Simulation summary

crystal & symmetry & case & theory & result \\
\hline
C$_{6}$H$_{4}$INO & P2$_{1}$ & - & GAM & calculated band gap 0.67 eV \\
Zr6NO & R-3 & - & r²SCAN & density of states within about 0.2 eV of the Fermi level 0.595 states/eV per atom; shear modulus (Hill average) 67.07 GPa; Young's modulus (Hill average) 173.3 GPa; elastic constant C11 223.2 GPa; elastic constant C12 104.7 GPa; elastic constant C13 92.66 GPa \\
Ni2CuAl3 & P3m1 & - & GGA-PBEsol & formation energy -0.21 eV/atom \\
NaCl & R3m & -3% equibiaxial strain in (11$\bar{2}$0) & GGA-PBEsol & hole mass (harmonic mean over directions) 1.998 m_e; energy relative to the unstrained cell 1.668 meV/atom; mean in-plane stress, positive in tension -0.171 GPa \\
SnGe2SeTe2 & Cm & -0.75% uniaxial strain along [010] & r²SCAN & lattice constant a 18.67 Å; lattice constant b 4.172 Å; lattice constant c 4.419 Å; density 5.846 g/cm³; mean distance to the nearest neighbour 2.743 Å; shortest distance from Ge to its first shell of neighbours 2.629 Å \\
BeZnSn2As4 & I-42m & - & r²SCAN & volume 23.8 Å³/atom \\
Ce$_{2}$N$_{2}$Cl$_{5}$ & Cmmm & at a pressure of 4 GPa & GGA-PBEsol & volume 23.2 Å³/atom \\
Sc$_{3}$S$_{4}$ & C2/m & - & r²SCAN & formation energy -2.23 eV/atom \\